Simulation summary

| crystal | symmetry | case | functional | result |
|---|---|---|---|---|
| MoIr | P4/mmm | lattice fixed to that of VIr | DFT-HSE06 | lowest optical-branch frequency at the BZ center (negative for an imaginary mode) 175.7 1/cm |
| Ir2CuZn4 | Cmmm | lattice fixed to that of Ir2AuZn4 | r2SCAN+SOC | mean density of states in a window of roughly ±0.2 eV centred on E_F 0.284 states/eV per atom |
| Ca4Cl3FAt4 | I-42m | - | r2SCAN+D3(BJ) | theoretical minimum direct energy gap 3.708 eV |
| Zr2TiAu | P4/mmm | -0.8% biaxial strain in the (100) plane | DFT-r2SCAN | c 8.016 Å; theoretical density 8.923 g/cm3; mean NN distance 2.991 Å; shortest Au–X distance (X in the first shell) 2.986 Å; distance from gold to the furthest atom in its first coordination sphere 3.175 Å; strain perpendicular to the (100) plane 0.783 % |